amorphous In-Ga-Zn oxide (In:Ga:Zn = 1:3:2), O atom (bonded to 2 In and 2 Zn; 3.63 Å from the defect) at interstitial H (charge +1; as a hydroxyl; nearest metals Ga at 2.4 Å, Zn at 2.6 Å, In at 2.6 Å, Ga at 2.7 Å and Zn at 2.9 Å)
functional: DFT-r2SCAN
remark: not checked against measurements; a learned potential made the glass; without the cell's charged background, about 0.2 eV higher per unit of positive charge; with the core hole its sign may differ
O 1s BE shift (initial state only) vs. mean O BE of the defect-free film: 0.01 eV
O 1s BE shift (initial state only, same atom, defective minus pristine): 0.25 eV

reaction Al(CH3CH(CH2)CH3)Cl* → AlCl* + CH3CH(CH2)CH3* on Al-terminated θ-CuAl2(001)
functional: harmonic transition-state theory on optB88-vdW//rev-vdW-DF2
remark: the same calculation in rev-vdW-DF2 missed its lab check on barriers
log10 of the forward rate coefficient in s⁻¹ at 200 °C: 6.4
log10 of the forward rate coefficient in s⁻¹ at 300 °C: 7.5
log10 of the forward rate coefficient in s⁻¹ at 400 °C: 8.3
log₁₀(k_−1/s⁻¹), reverse step, per site with θ = 1 for each reacting adsorbate, T = 300 °C: 10.8

amorphous SiO2 with 4.1×10¹⁴ OH/cm², reaction Ru(PhEt)(Et-chd) → Ru(PhEt)* + Et-chd (Ru(PhEt)(Et-chd) = (1-ethyl-1,4-cyclohexadiene)(ethylbenzene)ruthenium) at a full inhibitor layer of trimethoxy(propyl)silane (bound by Si(nPr)(OMe)3 + H* → SiC5H13O2* + CH4O; 2.8 per nm²), less one molecule per cell,, 1.45 nm² cell
functional: optB88-vdW//r2SCAN+rVV10
remark: not checked against measurements; one patch of a glass that a learned potential made; the slab has a lower form
overall energy change of reaction from isolated reactants to isolated products: 2.51 eV

Rh in place of one Ti atom 1.8 Å below the Si-terminated C54-TiSi2(111) surface, axes a < b < c
functional: BEEF-vdW on rescaled rev-vdW-DF2 geometries
remark: the same calculation in rev-vdW-DF2 missed its lab check on pure metals; the clean surface is partly reconstructed
E_sub (Rh replacing Ti, solid Rh and Ti as references): 0.57 eV
segregation energy relative to the equivalent site 4.7 Å below the surface (negative if this site is favored): -0.18 eV

SiC in #186, one Si atom replacing one C atom at the (0001)-plane stacking fault SF(4,1), 4H polytype, Zhdanov numbers counted towards the Si face, charge 0
functional: r2SCAN (VASP)
shortest Si–Si neighbour distance d_min on the site closest to the plane of the fault: 2.143 Å
off-site shift Δr(Si) at the site closest to the fault: 0.01 Å
shortest silicon–silicon interatomic distance well away from the fault: 2.145 Å
off-center displacement of Si far from the fault: 0.02 Å
relaxation volume at a bulk-like site far from the fault plane: 15.8 Å^3

β-Ga2O3, vacancy–Al complex (V_Ga–Al_Ga), charge -1, spin 1, on the Ga site with 4 O at a mean 1.84 Å and the Ga site with 4 O at a mean 1.84 Å, about C2h symmetry, nucleus: Ga with 6 O at 1.92 to 2.11 Å, 3.46 Å from the atom with the most spin, mean of 2 alike
functional: DFT-HSE06
CQ(⁶⁹Ga): 13.1 MHz
quadrupolar asymmetry parameter ηQ: 0.11
Voronoi spin population of the atom: -0.001 electrons

amorphous InGaZnO_x (In/Ga/Zn molar ratio 2/1/1), nearest metal to an H on metal at an O vacancy holding two H (charge 0)
functional: LAK ΔSCF on r2SCAN geometries
remark: not checked against measurements; a learned potential made the glass; some sites include a lasting rearrangement of the glass
site-averaged Ga 2p CLS (4 Ga sites, site BE minus mean Ga BE in the defect-free film): -0.02 eV
Ga 2p binding energy minus its mean value in the defect-free film (minimum over 4 Ga sites): -0.29 eV
Ga 2p binding energy minus its mean over Ga atoms in the defect-free film, highest of 4 sites where the atom in question is Ga: 0.29 eV
site-to-site variation (1σ) in the Ga 2p core-level shift across the 4 sites where the atom in question is Ga: 0.24 eV
site-averaged In 3d CLS (5 In sites, site BE minus mean In BE in the defect-free film): 0.29 eV
In 3d binding energy minus its mean value in the defect-free film (minimum over 5 In sites): 0.11 eV

a-InZnO (In:Zn = 2:1), In atom (neighbours O at 2.12, 2.14, 2.16 and 2.17 Å; nearest metal In at 3.04 Å; 4.9 Å from the defect) with the most spin in its sphere at an O vacancy holding one H (charge 0; as H on metal; the missing O was bonded to 4 In; nearest metals In at 2.0 Å, In at 2.2 Å, In at 2.2 Å, In at 2.7 Å and Zn at 3.6 Å)
functional: LAK on r2SCAN geometries
remark: a learned potential made the glass; it may ionize in a larger cell; this form is never the stable one in HSE06
Ns↑ − Ns↓ in the atom's PAW sphere: 0.073 electrons
atomic p spin population (PAW sphere): 0.055 electrons
local d spin magnetization in the PAW sphere: 0.006 electrons

an isolated pair of neutral N and Rb atoms, lowest electronic state found, relative to the separate atoms
functional: scalar-relativistic Hartree-Fock
remark: not checked against measurements
interatomic potential energy U(r) at r = 1 Å: 46.68 eV
interatomic potential energy U(r) at r = 1.1 Å: 29.24 eV
interatomic potential energy U(r) at r = 1.2 Å: 19.10 eV
interatomic potential energy U(r) at r = 1.3 Å: 13.21 eV
interatomic potential energy U(r) at r = 1.4 Å: 9.735 eV
interatomic potential energy U(r) at r = 1.5 Å: 7.574 eV

gaseous Sb(OEt), name: ethoxoantimony
functional: PBE0-D3(BJ)//ωB97X-D3(BJ)
remark: the singlet is spin-contaminated, so the true gap is probably about twice this
singlet–triplet splitting ΔEST (singlet minus triplet, no ZPE): 0.27 eV

MoO2(CH3)Cl* → MoO2Cl* + CH3* on Mo(111)
functional: optB88-vdW//rev-vdW-DF2
remark: the same calculation in rev-vdW-DF2 missed its lab check
activation barrier relative to the adsorbed reactant: 0.02 eV

free-standing wurtzite (P6_3mc) GaN(11-20) slab with 7 cation layers, bare
functional: r2SCAN+rVV10
remark: the same calculation in HSE06 missed its lab check; the k-mesh can miss a band edge
mean bulk-based ionization potential (IP) of the top and bottom surfaces: 6.12 eV

N_O defect near the interface between amorphous Al2O3 and the amorphous InGaZn4O7 beneath it, 6.4 Å into the amorphous InGaZn4O7 from interface 1
functional: DFT-r2SCAN
remark: one site in one model; the glass itself may hold the carrier; includes a wider rearrangement of the stack; the same calculation in HSE06 missed its lab check
Et − Ev (+3/+2), a-InGaZn4O7: 0.42 eV
Et − Ev (+2/+1), a-InGaZn4O7: 0.59 eV
Et − Ev (+2/-1), a-InGaZn4O7: 0.55 eV
Et − Ev (+1/-1), a-InGaZn4O7: 0.54 eV

fluorinated cubic bixbyite In2O3(111) (bridging F: 3.4 nm⁻²), etch step HCl(g) → Cl (on 3 In) + H (on 1 O) (HCl splitting its H-Cl bond, starting over In and O), 1.78 nm² cell
functional: r2SCAN+rVV10
HOMO level of the slab before the etch step (E_vac = 0): -7.26 eV
slab conduction band minimum (CBM) including surface states, relative to vacuum, before reaction: -5.52 eV
out-of-plane dipole change per cell with the reaction products still adsorbed (relative to the surface before reaction, positive outwards): 0.03 e Å

(Zn, Ti) co-doped layered hexagonal GaN with 25% Zn and 25% Ti on the cation sites, layers held flat, stress-free, one quasi-random Ga24Zn12Ti12N48 cell
functional: HSE06 on r2SCAN+rVV10 geometries
remark: this method missed its lab check
calculated bandgap energy (counting any defect levels): 1.89 eV

atomic C adsorbate on the Nb(110) slab, 1.6 C atoms/nm², most stable site
functional: r2SCAN+rVV10 on rescaled rev-vdW-DF2 geometries
remark: the same calculation in rev-vdW-DF2 missed its lab check on pure metals
E_ads = E(slab + C) − E(slab) − [E(CH4, gas) − 2 E(H2, gas)]: 0.30 eV